Computed values

At the RPBE on r2SCAN geometries level, Cu migration by the vacancy mechanism in Mo3Al (Pm-3n) (on Mo's site, paired with a vacancy of Mo) (remark: not checked against measurements; an upper bound; activation energies built on it missed their lab check) shows an activation energy for migration in the [010] direction of 2.98 eV, an upper limit on the migration energy for diffusion in all three dimensions of 3.14 eV and a peak energy of the highest impurity–vacancy exchange step, measured from the most strongly bound impurity–vacancy pair of 1.66 eV.
According to PBEsol on r2SCAN geometries, interstitial germanium diffusion in Ta₄N₅ (I4/m, No. 87) (remark: not checked against measurements; a lower path may be missing) has an activation energy for migration in the [001] direction of 3.99 eV, an upper limit on the migration energy for diffusion in all three dimensions of 5.07 eV and a highest saddle-point energy along the Ge diffusion path relative to bulk Ge of 8.29 eV.
According to HSE06 hybrid DFT, vacancy-mediated chlorine diffusion on the oxygen sublattice in tetragonal GeO₂ (path: the lowest for long-range travel, charge +3) (remark: the pair may not be bound; not checked against measurements) has a diffusion energy barrier of 1.86 eV.
At the PBEsol on r2SCAN geometries level, tin diffusion via vacancies in ZrSi₂ (Cmcm, No. 63) (substitutional on the Si site, bound to V_Si, lattice parameters c < a < b) (remark: not checked against measurements; activation energies built on it missed their lab check) shows a migration barrier within the (010) plane of 0.92 eV, an upper limit on the migration energy for diffusion in all three dimensions of 2.35 eV and a peak energy of the highest impurity–vacancy exchange step, measured from the most strongly bound impurity–vacancy pair of 0.51 eV.
According to RPBE on r2SCAN geometries, indium diffusion via vacancies in OsAl (Pm3̄m, No. 221) (substitutional on the Os site, paired with V_Os) (remark: not checked against measurements; an upper bound; activation energies built on it missed their lab check) has a migration barrier in all three dimensions of 2.88 eV and a peak energy of the highest impurity–vacancy exchange step, measured from the most strongly bound impurity–vacancy pair of 1.96 eV.
According to PBEsol on r2SCAN geometries, interstitial iridium diffusion in Hf (P6₃/mmc, No. 194) (remark: not checked against measurements; a lower path may be missing; activation energies built on it missed their lab check) has a migration barrier in all three dimensions of 0.20 eV.
According to PBEsol on r2SCAN geometries, Rh migration by the vacancy mechanism in IrSi (Pnma) (on Ir's site, paired with a vacancy of Ir, axes b < a < c) (remark: not checked against measurements; an upper bound; activation energies built on it missed their lab check) has an activation energy for migration in the [010] direction of 2.92 eV, an upper limit on the migration energy for diffusion in all three dimensions of 3.11 eV and a peak energy of the highest impurity–vacancy exchange step, measured from the most strongly bound impurity–vacancy pair of 2.75 eV.
At the RPBE level, diffusion of the pair of substitutional Al and a vacancy on Ta sites along the (0001) twin boundary in WC-type TaN (remark: not checked against measurements) shows a migration barrier E_m, [112̄0] direction of 3.26 eV and a migration barrier E_m, [1̄100] direction of 3.26 eV.
According to r2SCAN meta-GGA, In migration by the interstitial mechanism in NiSi2 (Fm-3m) (remark: not checked against measurements) has a migration barrier in all three dimensions of 2.29 eV and a highest saddle-point energy along the In diffusion path relative to bulk In of 7.62 eV.
According to optB86b-vdW on r2SCAN geometries, interstitial platinum diffusion in Ti₂AlN (P6₃/mmc, No. 194) (remark: not checked against measurements) has a migration barrier within the (001) plane of 0.27 eV and a highest saddle-point energy along the Pt diffusion path relative to bulk Pt of 0.55 eV.
At the r2SCAN meta-GGA level, diffusion of the pair of substitutional S and a vacancy on Si sites in bulk tetragonal MoSi2 (remark: this method missed its lab check) shows an energy barrier for migration of 1.15 eV.
At the optB86b-vdW on r2SCAN geometries level, interstitial cobalt diffusion in ZrC (Fm3̄m, No. 225) (remark: not checked against measurements) shows a migration barrier in all three dimensions of 0.58 eV and a highest saddle-point energy along the Co diffusion path relative to bulk Co of 5.72 eV.
At the PBEsol on r2SCAN geometries level, interstitial vanadium diffusion in Ta₂N (P3̄1m, No. 162) (remark: not checked against measurements) shows a migration barrier within the (001) plane of 0.59 eV, a migration barrier in all three dimensions of 0.78 eV and a highest saddle-point energy along the V diffusion path relative to bulk V of 7.21 eV.
According to r2SCAN meta-GGA, diffusion of the pair of substitutional P and a vacancy on Ti sites in bulk C54 TiSi2 (remark: not checked against measurements; the defect's lowest form includes an antisite, and might come apart; a path might leave an antisite behind) has an energy barrier for migration of 2.38 eV.
According to optB86b-vdW on r2SCAN geometries, zirconium diffusion via vacancies in Ti₂CN (I4₁/amd, No. 141) (ordered alloy, substitutional on the Ti site, paired with a Ti vacancy) (remark: not checked against measurements; activation energies built on it missed their lab check) has an activation energy for migration in the [100] direction of 4.67 eV, an upper limit on the migration energy for diffusion in all three dimensions of 4.98 eV and a peak energy of the highest impurity–vacancy exchange step, measured from the most strongly bound impurity–vacancy pair of 4.22 eV.
According to PBEsol on r2SCAN geometries, titanium diffusion via vacancies in ScAl (Pm3̄m, No. 221) (substitutional on the Sc site, paired with V_Sc) (remark: not checked against measurements; the whole cell distorts, so it may depend on the cell's size; activation energies built on it missed their lab check) has a migration barrier in all three dimensions of 1.84 eV and a peak energy of the highest impurity–vacancy exchange step, measured from the most strongly bound impurity–vacancy pair of 1.84 eV.